First-principles data

Compound & Symmetry & Case & Theory & Remark & Result & observed \\
\hline
magnesium monosulfide & R3m, No. 160 & - & PBEsol & - & bulk modulus 58 GPa & MgS (Fm-3m): bulk modulus 78.9 GPa \\
Cd$_{6}$SeTe$_{5}$ & R3, No. 146 & - & r2SCAN+D3(BJ) & - & computed energy band gap 1.1 eV & - \\
Mg5STe4 & I-4 & - & PBEsol & - & electron effective mass 0.18 m₀ & - \\
LaCN2I & P21/m & - & PBEsol & - & formation enthalpy -1.1 eV atom⁻¹ & - \\
BiYCsH & P3m1, No. 156 & - & LDA & doubtful & electron effective mass 3.05 m₀ & - \\
TiSn$_{2}$Se$_{4}$Te$_{2}$ & C2/m, No. 12 & - & r2SCAN+D3(BJ) & - & softest optical mode frequency at q = 0 (negative if unstable) -37.85 cm-1 & - \\
Ti$_{2}$AgAs$_{3}$ & P-4m2, No. 115 & - & r2SCAN & - & computed energy band gap 0.0 eV & - \\
ZnMgSe$_{2}$ & R-3m, No. 166 & (0001) biaxial strain, ε = -2% & PET-MAD-S 1.6 (machine-learned potential) & - & mean κ$_{lat}$ (T = 300 K) 1.711 W/m·K; phonon thermal conductivity perpendicular to the c-axis at 300 K 1.689 W/m·K; phonon thermal conductivity along the c-axis at 300 K 1.756 W/m·K; orientation-averaged phonon thermal conductivity at 300 K for isotopically pure material 1.724 W/m·K & - \\
RuNiPd$_{8}$V$_{2}$ & C2/m, No. 12 & - & r2SCAN+SOC & - & DOS near E$_{F}$ (about ±0.4 eV) 1.048 states/eV per atom & - \\
SnCd$_{2}$SiAs$_{4}$ & I-42m, No. 121 & uniaxial strain ∥ [100]: +3.6% & MACE-MPA-0 (machine-learned potential) & - & volume per atom 27 Å^3/atom & - \\
MoV & Fd-3m, No. 227 & - & HSE03 & - & DOS near E$_{F}$ (about ±0.2 eV) 0.763 states/eV per atom; ⟨v$_{F}$⟩ 5.867 10⁵ m/s & - \\
Ba2RuGaO6 & Fm-3m & - & v2-sregTM & not the ground state & net spin moment 0.3 μB/atom & - \\
Sn$_{2}$HfGeO$_{8}$ & Cmm2, No. 35 & - & r2SCAN & - & formation enthalpy -2.3 eV atom⁻¹ & - \\
Fe$_{2}$SrC$_{2}$ & I4/mmm, No. 139 & - & PBEsol & - & formation enthalpy -0.2 eV atom⁻¹ & - \\
HfBi$_{2}$MgO$_{6}$ & R3, No. 146 & [11-20], [0001] shear strain component = +3% & HSE06 & - & softest optical mode frequency at q = 0 (negative if unstable) 67.83 cm-1 & - \\
ZnLiKO$_{2}$ & P3m1, No. 156 & - & PBEsol & - & reciprocal of the direction-averaged inverse hole effective mass 1.157 m₀; G$_{VRH}$ 44.96 GPa; Young's modulus E in the Hill approximation 112.9 GPa; C11 136.6 GPa; C12 50.40 GPa & - \\
BaLaAu2Zn2 & P-3m1 & - & PET-OMAD-S (machine-learned potential) & without LO-TO splitting & highest optical phonon frequency at Γ 146 cm-1 & - \\
trirutile zinc tantalate & - & uniaxial strain ∥ [001]: -1.5% & r2SCAN+D3(BJ) & - & average ε$_{∞}$ 5.091; long-wavelength index of refraction (isotropic average) 2.256; extraordinary minus ordinary refractive index 0.072 & - \\
D022 tantalum trialuminide & - & (001) biaxial strain, ε = +1% & HSE06 & without LO-TO splitting & highest optical phonon frequency at Γ 350 cm-1 & - \\
GaTi$_{2}$HfB & P4/mmm, No. 123 & - & HSE06 & without LO-TO splitting & highest optical phonon frequency at Γ 719 cm-1 & - \\
RhW$_{4}$ & I4/mmm, No. 139 & - & PBEsol & - & ρ$_{0λ}$ within the basal plane 6.512 10⁻¹⁶ Ω m²; out-of-plane (c-axis) ρλ product 9.880 10⁻¹⁶ Ω m²; Poisson's ratio (Voigt–Reuss–Hill average) 0.380; v$_{L}$ (polycrystal) 4.756 km s⁻¹; transverse acoustic velocity v$_{T}$ in polycrystalline form 2.090 km s⁻¹; Debye temperature from elastic constants 282.4 K & - \\
Al$_{3}$WTi$_{2}$ & P2/m, No. 10 & - & PBEsol & - & volume per atom 15 Å^3/atom & - \\
Sn$_{2}$Ir$_{2}$Mg & P-3m1, No. 164 & - & HISS+SOC & - & DOS near E$_{F}$ (about ±0.2 eV) 0.323 states/eV per atom & - \\
lithium gallium diselenide & P-4m2, No. 115 & - & HSE06 & - & formation enthalpy -1.0 eV atom⁻¹ & - \\